## reaction Rh(cod)(Cp)* → Rh(cyclo[CCH2CH2CHCHCH2CH2CH])(Cp)* + H* on Rh(211) precovered with 7.9 NH per nm², 1.78 nm² cell, cod: 1,5-cyclooctadiene
rev-vdW-DF2 results
C-H bond length in the transition state (breaking bond): 1.78 Å
imaginary frequency of the transition state (magnitude, rigid slab): 785 cm-1
net Bader charge on the adsorbate in the activated complex: -0.11 e
ZPE difference between transition state and initial state: -0.15 eV

## surface reaction CH₃OH_ads → CH₂OH_ads + H_ads on Ru(101̄5) with 8.9 × 10¹⁴ cm⁻² of preadsorbed CO, simulation cell of 1.35 nm² in the surface plane
rev-vdW-DF2 results
remark: the barrier may be too high, as the path starts above the reactants' lowest state; the layer rearranges into a higher form than its reference, and a lower one may exist; the search may have missed a lower arrangement of the layer
C-H bond length in the transition state (breaking bond): 1.49 Å
imaginary frequency of the transition state (magnitude, rigid slab): 903 cm-1
net Bader charge on the adsorbate in the activated complex: 0.04 e
ZPE difference between transition state and initial state: -0.18 eV

## the reaction (CH3)3CNH2* → CH3C(CH2)(CH3)NH2* + H* on Mo(110) precovered with 5.3 Br per nm², 1.12 nm² cell
rev-vdW-DF2 results
remark: the layer rearranges into a higher form than its reference, and a lower one may exist
C-H bond length in the transition state (breaking bond): 1.53 Å
imaginary frequency of the transition state (magnitude, rigid slab): 1048 cm-1
net Bader charge on the adsorbate in the activated complex: -0.31 e
ZPE difference between transition state and initial state: -0.20 eV

## elementary step cyclo[CH₂CH₂CH₂CHCH₂CH₂CHCH]* → 1,5-COD* + H* over Ir(100), cod: 1,5-cyclooctadiene
rev-vdW-DF2 results
C-H bond length in the transition state (breaking bond): 1.45 Å
imaginary frequency of the transition state (magnitude, rigid slab): 704 cm-1
net Bader charge on the adsorbate in the activated complex: -0.04 e
ZPE difference between transition state and initial state: -0.10 eV